Calculated properties

bixbyite In2O3 (Ia-3), Pt on In's site, S6-symmetric In site, charge +1
functional: r2SCAN
on-site force constant of Pt (softest direction): 32.4 eV/Å²
on-site force constant of Pt (intermediate direction): 42.6 eV/Å²
on-site force constant of Pt (stiffest direction): 42.6 eV/Å²